{"formula": "Si27C18O45H54 model of organosilicate glass (SiCOH) with a methyl-to-silicon ratio of 2:3", "case": "reaction Si-CH3 + HBr → Si-Br + CH4 of one molecule with one Si-CH3 bond, pre-reaction complex at one 1.85 Å Si–C bond chosen for a low-energy transition state, attacked Si bonded to 3 O and 1 C, leaving C bonded to 3 H and 1 Si at 110°, 111° and 112° to that bond", "xc": "r2SCAN+rVV10", "remark": "the glass is a bond-switching model", "distance from the attacked Si to the leaving C [Å]": 1.85, "distance from the attacked Si to the molecule's Br [Å]": 4.02, "distance from the molecule's Br to the transferred H [Å]": 1.44, "distance from the leaving C to the transferred H [Å]": 3.46}